crystal & space group & case & theory & result \\
\hline
Ni8In2Bi & P4/mmm & - & HSEsol & density of states within about 0.4 eV of the Fermi energy 0.546 states/eV per atom \\
MnFe & P-3m1 & - & HSE06 hybrid DFT & density of states within about 0.4 eV of the Fermi energy 0.614 states/eV per atom; enthalpy of mixing ΔH_mix with respect to pure P6/mmm iron and P6/mmm manganese 880.7 meV per atom \\
iridium trioxide & R-3c & neutral oxygen self-interstitial, calculated in a cell of 32 atoms & r2SCAN meta-GGA & density of states within about 0.4 eV of the Fermi energy 0.528 states/eV per atom \\
Ti2V5W5 & P3m1 & - & DFT (PBEsol) & density of states within about 0.4 eV of the Fermi energy 1.195 states/eV per atom \\